Task: estimate the HSE06 result for La3YTa2Nb2O16 (C2) (remark: doubtful: it includes the strain energy of another functional's geometry).
Answer: energy of mixing from La2TaNbO8 and Y2TaNbO8 in the C2 structure 9.348 meV/atom